Calculated properties

formula  symmetry  case  theory  mean distance to the nearest neighbour [Å]  mean distance from the In site to its 5 nearest neighbours [Å]
HfInN$_2$F  P$\bar{6}$m2, no. 187  lattice fixed to that of GaHfN$_2$F  DFT-PBE  2.030  1.976